{"formula": "In2GaTeSe2", "sg": "P3m1", "case": "Si substituting for Ga (next to 1 In and 3 Se), 16.7% Si", "xc": "PBEsol+D3", "remark": "doubtful", "net magnetic moment of the simulation cell (spin only) [μB]": 0.249, "largest local spin magnetic moment μ_spin [μB]": 0.035}
{"formula": "SrCaSn6", "sg": "R-3m", "case": "(10-11) surface, 11.5 Å film", "xc": "DFT (r2SCAN)", "E_vac − EF [eV]": 3.36}
{"formula": "Nb5Ta2HfN8", "sg": "P1, #1", "case": "neutral vacant N site (VN) (site 7 of 8), 32-atom cell", "xc": "PBEsol+DMFT", "largest lasting magnetic moment of any d shell in the paramagnetic regime [μB]": 0.111, "largest instantaneous d-shell magnetic moment [μB]": 1.614}
{"formula": "AlCo4Ni3", "sg": "P4/mmm, #123", "xc": "DFT (r2SCAN)", "atomic volume [A^3/atom]": 11.0}
{"formula": "SrCo2GeN", "sg": "Cmcm", "case": "(100) surface, 3.9 Å film", "xc": "r2SCAN+rVV10", "E_vac − EF [eV]": 3.28}
{"formula": "Ni5Mn", "case": "(10-10)-cut slab, about 7 Å thick ({11-20} on the underlying hexagonal axes), with Pt for the outermost Ni", "xc": "DFT (r2SCAN)", "net spin moment [μ_B/atom]": 1.12}
{"formula": "Zn6MgTe7", "sg": "R3m, #160", "case": "neutral Te self-interstitial (Te(i)), 42-atom cell, from the pure elements", "xc": "hybrid DFT (HSE06)", "remark": "doubtful: it includes the strain energy of another functional's geometry", "defect formation enthalpy ΔHf [eV]": 1.95}
{"formula": "La2H4BrCl", "sg": "P2/m, #10", "xc": "r2SCAN+D3(BJ)", "calculated bandgap [eV]": 2.65}
{"formula": "LuAlO3", "sg": "Pnma", "case": "(001) surface, 7.6 Å film", "xc": "HSEsol", "electron affinity (EA) [eV]": 2.36}
{"formula": "Cu2RuBa3O9", "sg": "P-3m1, #164", "case": "neutral Ru on the Cu site (RuCu), 30-atom cell", "xc": "r2SCAN+D3(BJ)-ATM", "mean density of states in a window of roughly ±0.4 eV centred on EF [states/eV per atom]": 0.404, "DOS spin polarization near EF [%]": 40.04, "net magnetic moment of the simulation cell (spin only) [μB]": 9.008, "largest local spin magnetic moment μ_spin [μB]": 1.532}
{"formula": "Mo3W2S9Se", "sg": "Cm, #8", "case": "2D sheet, 1 layer", "xc": "DFT (LDA)", "average electron effective mass [m_e]": 0.41}
{"formula": "PtCoRh2La6", "sg": "R3, #146", "case": "neutral vacant Rh site (VRh) (next to 1 Co and 6 La), 30-atom cell, from the pure elements", "xc": "DFT (r2SCAN)", "defect formation enthalpy ΔHf [eV]": 1.58}
{"formula": "Ca2CoTeO6", "sg": "P21/c", "case": "neutral Ca-on-Co antisite, 40-atom cell, from the pure elements", "xc": "DFT (r2SCAN)", "remark": "doubtful: the cell isn't fully relaxed", "defect formation enthalpy ΔHf [eV]": -4.19}
{"formula": "plumboselite (Pb3SeO5)", "case": "In substitutional on Se (InSe), 1 in 4", "xc": "hybrid DFT (HSE06)", "calculated largest Eg near the Fermi energy [eV]": 1.480, "calculated ε(lowest unoccupied) − ε(highest occupied) [eV]": 1.276, "net magnetic moment of the simulation cell (spin only) [μB]": 1, "largest local spin magnetic moment μ_spin [μB]": 0.322}
{"formula": "BaInP", "sg": "P4/nmm", "case": "(110) surface, 9.6 Å film", "xc": "GAM", "remark": "doubtful: it includes the strain energy of another functional's geometry", "surface energy [J/m^2]": 0.26}
{"formula": "MnCaF6", "sg": "R-3, #148", "case": "neutral Mn self-interstitial (Mn(i)), 32-atom cell", "xc": "DFT (PBEsol)", "displacement d_max of the most displaced host atom [Å]": 0.346}
{"formula": "Cu2GeSTe2", "sg": "Imm2, #44", "xc": "DFT (r2SCAN)", "mean density of states in a window of roughly ±0.2 eV centred on EF [states/eV per atom]": 0.256}
{"formula": "Ir3Mg2Sb", "sg": "P-3m1, #164", "case": "(10-10) slab, 7.7 Å film", "xc": "HISS", "calculated bandgap [eV]": 0.00}
{"formula": "Ni4PdPt3", "sg": "P4mm, #99", "xc": "PET-OMat-S (machine-learned potential)", "formation energy per atom [eV atom⁻¹]": -0.06}
{"formula": "AgAu5", "sg": "P4/mmm, #123", "case": "Pt substitutional on Ag (PtAg), 1 in 4", "xc": "DFT (PBEsol)", "mean density of states in a window of roughly ±0.4 eV centred on EF [states/eV per atom]": 0.308}
{"formula": "Al2NbTi", "sg": "I-4m2, #119", "xc": "DFT (LDA)", "mean density of states in a window of roughly ±0.4 eV centred on EF [states/eV per atom]": 0.671}
{"formula": "SnGa4Zn3Ba2", "sg": "P-4m2, #115", "case": "neutral vacant Ga site (VGa) (site 1 of 3), 30-atom cell, from the pure elements", "xc": "DFT (r2SCAN)", "defect formation enthalpy ΔHf [eV]": 0.99}
{"formula": "YBa2S3", "sg": "C2/m, #12", "xc": "SevenNet-l3i5 (machine-learned potential)", "arithmetic mean of the Voigt and Reuss shear moduli [GPa]": 25.89, "isotropic Young's modulus in the Voigt–Reuss–Hill (VRH) scheme [GPa]": 66.06, "VRH Poisson's ratio": 0.276, "longitudinal acoustic velocity (polycrystalline average) [km/s]": 4.334, "speed of sound (shear waves, polycrystal) [km/s]": 2.412, "Debye temperature (elastic) [K]": 261.5}
{"formula": "hexagonal Ga2S3", "sg": "P61", "case": "As substituting for Ga (site 1 of 2), 1 in 12", "xc": "DFT (r2SCAN)", "substitution energy E_sub [eV]": 2.54}
{"formula": "MgCd3Zn4O8", "sg": "Pm", "case": "N substituting for O (site 8 of 8), 1 in 16", "xc": "hybrid DFT (HSE06)", "unit-cell parameter a [Å]": 5.915, "unit-cell parameter b [Å]": 3.386, "c [Å]": 10.76, "doped-site bond distance d_avg, averaged over the 4 nearest neighbours [Å]": 2.075, "volumetric strain based on volume per atom [%]": 0.185}
{"formula": "RaMnN3", "sg": "Cmcm", "case": "neutral Mn interstitial, 30-atom cell, from the pure elements", "xc": "DFT (PBEsol)", "defect formation enthalpy ΔHf [eV]": 2.61}
{"formula": "AlAu2", "sg": "Fm-3m, #225", "case": "(110) slab, 12.7 Å film", "xc": "rev-vdW-DF2", "E_vac − EF [eV]": 5.03}
{"formula": "Cu2PSe4", "sg": "I-42m, #121", "case": "(101) slab, 14.5 Å film", "xc": "HISS", "mean density of states in a window of roughly ±0.2 eV centred on EF [states/eV per atom]": 0.612}
{"formula": "Co6ScGe4Si2", "sg": "P6/mmm, #191", "case": "(10-11) slab, 7.4 Å film", "xc": "hybrid DFT (HSE06)", "remark": "doubtful: it includes the strain energy of another functional's geometry", "surface energy [J/m^2]": 2.08}
{"formula": "YMg4Ca5", "sg": "P4/mmm, #123", "case": "(110) slab, 10.9 Å film", "xc": "HSEsol", "calculated bandgap [eV]": 0.00}
{"formula": "Mg3S2Se", "sg": "Cc", "case": "neutral Mg vacancy (site 3 of 3), 48-atom cell, from the pure elements", "xc": "BEEF-vdW", "defect formation enthalpy ΔHf [eV]": 5.45}
{"formula": "Ga6Ti5Hf", "sg": "Immm, #71", "xc": "SevenNet-0 (machine-learned potential)", "atomic volume [A^3/atom]": 16.2}